DFT results

wurtzite AlN (space group P63mc), Cd on Al's site, charge +1, spin 1, about C1 symmetry, nucleus: Al with 4 N at 1.88 to 1.89 Å, 3.81 Å from the atom with the most spin
functional: r²SCAN on HSE06 geometries
remark: rough, as it's sensitive to the k-mesh; the isotropic part lacks core polarization
isotropic ²⁷Al hyperfine coupling a: -8.00 MHz
axial ²⁷Al hyperfine coupling b (A∥ = a + 2b): 0.76 MHz